DFT results

Q: What does GGA-PBEsol give for Nb4AsP3 (space group C2) (+3% [010] uniaxial strain)?
A: The energy relative to the unstrained structure is 8.308 meV atom⁻¹ and the uniaxial stress (tension positive) is 5.626 GPa.

Task: estimate the PET-OMAD-S (machine-learned potential) result for GeSc2SeTe3 (space group Imm2) (+3% [001] uniaxial strain).
Answer: energy relative to the unstrained structure 5.288 meV atom⁻¹ and uniaxial stress (tension positive) 1.821 GPa